Computed values

Ba2Pd6AuSb (C2/m)
functional: r²SCAN
electrons per atom (filled shells, Ba 5p): 6.0
band centre from the Fermi level (filled shells, Ba 5p): -13.46 eV
electrons per atom (filled shells, Pd 4d): 9.5
band centre from the Fermi level (filled shells, Pd 4d): -2.54 eV
electrons per atom (filled shells, Au 5d): 9.7
band centre from the Fermi level (filled shells, Au 5d): -4.26 eV

Cr4Al11 (P-1)
functional: r²SCAN
log moment slope with log volume: 2.29
hydrostatic bulk modulus: 97.8 GPa